First-principles data

According to HSE06, KCuO (I4/mmm) has a theoretical least direct gap of 2.87 eV and a density of 3.27 g/cm³. Experiment gives KCuO (KAgO type, I-4m2) a density of 3.32 g/cm³ (X-ray density).

According to r2SCAN, AgTcO(PO4) (Pna21) has a theoretical least direct gap of 1.56 eV.